Computed values

At the RPBE on rescaled r2SCAN geometries level, an added fluorine atom in amorphous MoN (in one cell, at the most stable site, with nearby atoms Mo 2.14, Mo 2.16, N 2.53 Å away, without zero-point energy) (remark: not checked against measurements; a learned potential made the glass) shows an incorporation energy per atom at the most stable site (F2 gas reference) of -2.79 eV. According to r2SCAN, an added chlorine atom in amorphous Ta4N5 (in one cell, at the most stable site, with nearby atoms Ta 2.52, Ta 2.54, N 2.65, N 2.65, N 2.73, Ta 2.73, Ta 2.96, Ta 3.17, Ta 3.20 Å away, without zero-point energy) (remark: not checked against measurements; the glass itself settled at a site, which makes this unsure; a most stable site has a host atom moved to another place, and a lower one may have been missed; a learned potential made the glass) has an incorporation energy per atom at the most stable site (Cl2 gas reference) of -0.78 eV.